Computed values

DFT (PBEsol) predicts that Li$_{2}$CdGeO$_{4}$ (No. 12) (at the lattice parameters of Li$_{2}$ZnGeO$_{4}$) has a mean nearest-neighbour distance of 1.943 Å and an avg. NN distance at the Cd site (6 neighbors) of 2.201 Å.

DFT (r2SCAN) gives TaP (No. 109) (ε = -2.4% along [100], all other strain components zero) a mean nearest-neighbour distance of 2.507 Å, a min. Ta–1NN distance of 2.502 Å and a maximum first-shell Ta–neighbour separation r$_{max}$ of 2.515 Å.

DFT (PBE) predicts that Zr2Ni2ZnGe (Amm2) (+2% uniaxial strain along [010], other dimensions held) has a mean nearest-neighbour distance of 2.619 Å, a min. Zr–1NN distance of 2.807 Å and a maximum first-shell Zr–neighbour separation r$_{max}$ of 3.382 Å.

DFT (r2SCAN) predicts that β-SrSi2 (I41/amd) (+2.4% uniaxial strain along [001], other dimensions held) has a mean nearest-neighbour distance of 2.644 Å, a min. Si–1NN distance of 2.343 Å and a maximum first-shell Si–neighbour separation r$_{max}$ of 2.524 Å.

DFT (PBE) gives YFe$_{3}$AlSi (No. 194) (at the lattice parameters of YRu$_{3}$AlSi) a mean nearest-neighbour distance of 2.588 Å and an avg. NN distance at the Fe site (8 neighbors) of 2.616 Å.

rev-vdW-DF2 gives NiTe$_{2}$ (No. 164) (at the lattice parameters of PdTe$_{2}$) a mean nearest-neighbour distance of 2.664 Å and an avg. NN distance at the Ni site (6 neighbors) of 2.664 Å.

DFT (r2SCAN) gives Zr$_{6}$C$_{5}$ (No. 12) (remark: doubtful) a mean nearest-neighbour distance of 2.273 Å and a cell parameter along the b axis of 10.01 Å.

DFT (PBE) gives CuAu-ordered Ga$_{2}$AsP ((001) plane strained biaxially by +3%, remaining dimensions unchanged) a mean nearest-neighbour distance of 2.470 Å, a min. As–1NN distance of 2.513 Å and a maximum first-shell As–neighbour separation r$_{max}$ of 2.513 Å.

DFT (PBEsol) gives ZnGeCSe (No. 24) ((100) plane strained biaxially by +4.5%, remaining dimensions unchanged) a mean nearest-neighbour distance of 2.160 Å, a min. Ge–1NN distance of 2.008 Å and a maximum first-shell Ge–neighbour separation r$_{max}$ of 2.008 Å.

DFT (PBEsol) gives BaSrTi$_{2}$O$_{6}$ (No. 107) ([100], [001] shear strain component = +5.4%) (remark: doubtful: the cells may differ in a second way, such as a distortion that only some of them made, so their differences needn't come from the stated change) a mean nearest-neighbour distance of 2.046 Å, a min. Ba–1NN distance of 2.724 Å and a maximum first-shell Ba–neighbour separation r$_{max}$ of 2.920 Å.

DFT (PBEsol) gives Pb2ScNbO6 (Amm2) (+1.5% uniaxial strain along [100], other dimensions held) a mean nearest-neighbour distance of 2.034 Å, a min. Nb–1NN distance of 1.863 Å and a maximum first-shell Nb–neighbour separation r$_{max}$ of 1.970 Å.

DFT (PBEsol) predicts that Cu2Cr2PAs (P4mm) (+5.4% shear strain between [110] and [001]) has a mean nearest-neighbour distance of 2.367 Å, a min. Cu–1NN distance of 2.391 Å and a maximum first-shell Cu–neighbour separation r$_{max}$ of 3.007 Å.

DFT (PBEsol) gives Zr$_{3}$NiSi$_{4}$ (No. 6) (at the lattice parameters of Ti$_{3}$NiSi$_{4}$) a mean nearest-neighbour distance of 2.435 Å and an average Zr-site bond length (first coordination sphere) of 2.686 Å.

DFT (PBEsol) predicts that Ta2W3 (Fmmm) (+2% uniaxial strain along [100], other dimensions held) has a mean nearest-neighbour distance of 2.752 Å, a min. Ta–1NN distance of 2.795 Å and a maximum first-shell Ta–neighbour separation r$_{max}$ of 3.295 Å.

DFT (PBEsol) predicts that InGaZnO$_{4}$ (No. 160) ([0001], [1-100] shear strain component = +2.25%) has a mean nearest-neighbour distance of 1.984 Å, a min. Ga–1NN distance of 1.915 Å and a maximum first-shell Ga–neighbour separation r$_{max}$ of 1.974 Å.

DFT (PBEsol) predicts that Ag$_{3}$Zn (No. 221) (at the lattice parameters of Hg$_{3}$Zn) has a mean nearest-neighbour distance of 3.092 Å and an avg. NN distance at the Ag site (12 neighbors) of 3.092 Å.